Within r²SCAN+rVV10, a ferroelectric o-phase (Pca21) HfO2 (001) layer between two grounded Rh (110) contacts (8 cation planes thick, fcc Rh strained to fit the film, abrupt single-domain model, polarization counted from cubic fluorite, polarized from bottom to top, with one O moved from the film's outermost layer into the electrode at the bottom interface, one per 79 Å², neutral cell) (remark: this method missed its lab check) is found to have an O transfer energy from the film into the electrode of 3.11 eV.